Computed values

| compound | theory | remark | result |
|---|---|---|---|
| a vacancy of W beside an adatom of H in free-standing monolayer 2H-WS2 | DFT-HSE06 | such sites, shapes and spins missed their lab check | Δz of H above the outermost atomic plane (q = 0) 1.11 Å; q<sub>Bader</sub>(H), charge state 0 0.01 e; nearest-neighbour H–S distance in charge state -1 1.35 Å; Δz of H above the outermost atomic plane (q = -1) 1.08 Å; q<sub>Bader</sub>(H), charge state -1 -0.01 e; total magnetic moment (spin only) in charge state -2 1 Bohr magnetons |
| adatom of H on the S face on free-standing monolayer WSSe (Janus 2H) | DFT-HSE06 | the same atoms are lower as another defect; such sites, shapes and spins missed their lab check | Δz of H above the outermost atomic plane (q = 0) 1.12 Å; q<sub>Bader</sub>(H), charge state 0 0.02 e; total magnetic moment (spin only) in charge state -1 0.0 Bohr magnetons; nearest-neighbour H–S distance in charge state -1 1.42 Å; Δz of H above the outermost atomic plane (q = -1) 1.14 Å; q<sub>Bader</sub>(H), charge state -1 -0.06 e |
| H adatom defect in free-standing monolayer MoS<sub>2</sub> (2H phase) | DFT-HSE06 | such sites, shapes and spins missed their lab check | Δz of H above the outermost atomic plane (q = 0) 1.11 Å; q<sub>Bader</sub>(H), charge state 0 0.03 e; total magnetic moment (spin only) in charge state -1 0.0 Bohr magnetons; nearest-neighbour H–S distance in charge state -1 1.40 Å; Δz of H above the outermost atomic plane (q = -1) 1.11 Å; q<sub>Bader</sub>(H), charge state -1 -0.05 e |
| H adatom on free-standing monolayer SnS (puckered) | DFT-HSE06 | such sites, shapes and spins missed their lab check | Δz of H above the outermost atomic plane (q = 0) 1.68 Å; q<sub>Bader</sub>(H), charge state 0 -0.33 e; total magnetic moment (spin only) in charge state -1 0.0 Bohr magnetons; nearest-neighbour H–Sn distance in charge state -1 1.95 Å; Δz of H above the outermost atomic plane (q = -1) 0.40 Å; q<sub>Bader</sub>(H), charge state -1 -0.45 e |
| V_Mo–H_ad complex (V = vanadium) in free-standing ML 2H-MoTe<sub>2</sub> | DFT-HSE06 | the same atoms are lower as another defect; such sites, shapes and spins missed their lab check | Δz of H above the outermost atomic plane (q = -2) 1.34 Å; q<sub>Bader</sub>(H), charge state -2 -0.23 e |